First-principles data

When β-CSi (ε<sub>biax</sub> = -1% in the (001) plane) is calculated with GW (G₀W₀@LDA), the calculated direct band gap is 5.690 eV. As measured, unstrained CSi (3C, F-43m) has a smallest direct gap of 6.0 eV (298 K).
When FeSiV<sub>2</sub> (Fm-3m, No. 225) is calculated with LDA (VWN) (remark: not the ground state), the magnetic moment is 0.43 Bohr magnetons per atom.
We ran PET-OMat-S (machine-learned potential) on AlS<sub>6</sub>Ti<sub>2</sub>Tl (Pmm2, No. 25) (remark: doubtful: it relaxed to a cell whose proportions differ from the given one's by over 8%) and found that its bulk modulus K is 18 GPa.
We ran PBE0@PBE on SbSeI (Pnma) (+1% uniaxial strain along [100]) and found that its calculated direct band gap is 2.631 eV.